First-principles data

Sr3Sc2O7 in I4/mmm / DFT-HSE06 / density of states N(E) averaged over approximately EF ± 0.4 eV 0.715 states/eV per atom
orthorhombic Pd4Cu in Fmmm, orthorhombic / DFT-HSE06 / density of states N(E) averaged over approximately EF ± 0.4 eV 0.807 states/eV per atom
monoclinic Cu2ZrTe3 in C2/m, monoclinic, P = 6 GPa / HSEsol / density of states N(E) averaged over approximately EF ± 0.4 eV 0.061 states/eV per atom
trigonal ordered Ga2.5Al0.5As2N in P3m1, trigonal / DFT-PBEsol / density of states N(E) averaged over approximately EF ± 0.4 eV 0.096 states/eV per atom / Hill-averaged shear modulus GH 35.65 GPa / polycrystalline Young's modulus (Hill) 93.57 GPa / elastic constant C11 120.0 GPa / elastic constant C12 69.29 GPa / elastic constant C13 47.47 GPa
AlB2-type ScB2 / DFT (LDA) / density of states N(E) averaged over approximately EF ± 0.4 eV 0.305 states/eV per atom
orthorhombic ZrSc2Pt3Pd3In3 in Imm2, orthorhombic, under biaxial strain of -2% in the (100) plane / DFT-HSE06 / density of states N(E) averaged over approximately EF ± 0.4 eV 0.401 states/eV per atom / strain energy per atom 10.90 meV per atom / average in-plane stress (σxx + σyy)/2 (tensile > 0) -5.214 GPa
ZrTa5 in P2/m / SG4 / density of states N(E) averaged over approximately EF ± 0.4 eV 1.388 states/eV per atom
hexagonal HfSe in P6_3/mmc, hexagonal / DFT-r2SCAN / density of states N(E) averaged over approximately EF ± 0.4 eV 0.294 states/eV per atom